DFT results

1. CsB5O6(OH)4·2H2O (space group C2/c): r2SCAN+rVV10 electron effective mass along [010] 0.54 mₑ, electron m* (∥ a) 0.55 mₑ, electron effective mass perpendicular to the ab plane 0.63 mₑ
2. MgMnAs2O7 (space group P21/c): r2SCAN+U electron mass 2° off the ab-plane normal 0.39 mₑ, effective mass of electrons at an angle of 2° to the crystallographic a axis 0.44 mₑ, electron effective mass along [010] 0.45 mₑ
3. Ca4BiSbS (space group Cmcm): r2SCAN+rVV10 c-axis electron effective mass 0.28 mₑ, electron m* (∥ a) 0.28 mₑ, electron effective mass along [010] 1.1 mₑ
4. K2PtTeSe (space group Imm2): r2SCAN+rVV10 electron m* (∥ a) 0.28 mₑ, c-axis electron effective mass 0.39 mₑ, electron effective mass along [010] 15 mₑ
5. francium osmium chloride FrOsCl6 (space group C2/c): r2SCAN+rVV10 electron m* (∥ a) 2.4 mₑ, electron effective mass along [010] 7.8 mₑ, electron effective mass perpendicular to the ab plane 48 mₑ
6. intermetallic K4BeBi2 (space group R-3m): r2SCAN+rVV10 electron effective mass in the ab plane 0.24 mₑ, c-axis electron effective mass 0.23 mₑ
7. MnW3(PO4)6 (space group R3): r2SCAN+U electron effective mass in the ab plane 3.5 mₑ, c-axis electron effective mass 2.9 mₑ
8. Ba2SmInSe5 (space group Cmc21): r2SCAN+rVV10 electron m* (∥ a) 0.17 mₑ, c-axis electron effective mass 0.28 mₑ, electron effective mass along [010] 0.51 mₑ
9. 6H-Ba3GdRu2O9: r²SCAN electron effective mass in the ab plane 2.1 mₑ, c-axis electron effective mass 1.1 mₑ
10. yttrium scandium vanadium oxide YScV2O8 (space group I-4m2): r²SCAN electron effective mass in the ab plane 1.4 mₑ, c-axis electron effective mass 0.97 mₑ
11. potassium zinc fluoride K2Zn3F8 (space group C2/m): r²SCAN electron effective mass along [010] 0.53 mₑ, c-axis electron effective mass 0.55 mₑ, electron effective mass perpendicular to the bc plane 0.65 mₑ
12. TaF5 (space group Pnma): r2SCAN+rVV10 electron effective mass along [010] 1.4 mₑ